## Cs2MoBr6 (space group No. 225), In_Mo, 1 in 4
optPBE-vdW results
DOS near E_F (about ±0.4 eV): 0.349 states/eV per atom
degree of spin polarisation around E_F: 95.02 %
total spin moment per cell: 5.001 μ_B
maximum site-projected spin moment: 1.419 μ_B

## anti-bixbyite Zn3N2, As_N (site 2 of 2), 1 in 16
HSE06 results
remark: doubtful: it includes the strain energy of another functional's geometry
substitution energy E_sub: 0.87 eV

## Ta3PbS6 (space group No. 193), V_Ta⁰ (site 2 of 2), 40-atom cell
HSE06 results
DOS near E_F (about ±0.4 eV): 0.254 states/eV per atom

## Zr2Pt2GaBi (space group No. 122)
r²SCAN+D3(BJ)-ATM results
average volume per atom: 21.2 Å^3/atom